RPBE//rev-vdW-DF2 run on the reaction cyclo[C(C)CHCHC(CC)CHCH]* + O* → cyclo[C(C)CCHC(CC)CHCH]* + OH* on Ru(0001) (remark: not checked against measurements) finished: surface reaction energy ΔE, each adsorbate in its own cell = 1.16 eV